| formula | system | method | remark | core-level Bi 4f7/2 binding-energy shift (relative to Bi bonded to 3 C in gaseous BiMe3) [eV] |
|---|---|---|---|---|
| gaseous bismuth trichloride (BiCl3) | Bi atom (bonded to 3 Cl), isolated molecule | HSE06 ΔSCF on r2SCAN+rVV10 geometries | its lab check passed, but lacked some of these elements | 3.40 |